DFT results

| Compound | Symmetry | System | Method | Remark | Result |
|---|---|---|---|---|---|
| Ca2GeS4 | Fddd | - | hybrid DFT (HSE06) | - | calculated band gap 3.2 eV |
| tetragonal YGe₂TaO₈ | I4̄ | neutral missing O atom (site 1 of 2), 24 atoms per supercell, pure elements as reference | DFT (PBEsol) | - | formation energy 3.7 eV |
| orthorhombic RbH₂SeI | Pmma | - | WC | - | calculated widest gap near the Fermi level 3.579 eV; calculated gap between filled and empty levels 3.579 eV |
| monoclinic Ba₃Ag₄Sn₂ | C2/m | (0 1 0) surface plane, thickness t = 7.2 Å | DFT-LDA | doubtful: it includes the strain energy of another functional's geometry | surface energy 0.9 J/m2 |
| tetragonal Ir₄RhAl₅ | P4/mmm | (1 1 0) surface plane, thickness t = 4.2 Å | DFT-LDA | - | work function 5.2 eV |
| orthorhombic Mg₂InCuAl₃Ge₂ | Amm2 | - | PBEsol+D3(BJ) | - | density of states within about 0.4 eV of the Fermi level 0.309 states/eV per atom; shear modulus (Hill average) 39.00 GPa; Young's modulus (Hill average) 100.7 GPa; highest zone-centre vibration of the computed cell 319.2 cm⁻¹; energy of mixing from Mg3CuAl3Ge2 and In3CuAl3Ge2 in the P-62m structure 13.87 meV/atom; Poisson's ratio (Hill average) 0.291 |
| orthorhombic Na₃Ca₂TaO₆ | Fddd | (0 0 1) surface plane, thickness t = 14.6 Å | DFT (r2SCAN) | - | electron affinity 0.7 eV |
| orthorhombic AgInTiS₃ | Cmcm | (0 1 0) surface plane, thickness t = 22.7 Å | hybrid DFT (HSE06) | - | calculated smallest direct gap 0.324 eV |